DFT results

F-precovered Ir(111) (13.6 F per nm²) with adsorbed SiH₄, A = 1.03 nm² by rev-vdW-DF2 (remark: an adsorbed state may be short-lived; it may split as it lands) -> shortest bond from adsorbate H to surface Ir 1.72 Å, longest Si-H bond length within the adsorbate 1.67 Å